Computed values

Task: estimate the DFT (PBEsol) result for the (001) surface of Sc2MnC2 (space group C2/m) (10.8 Å film).
Answer: surface energy 2.24 J/m²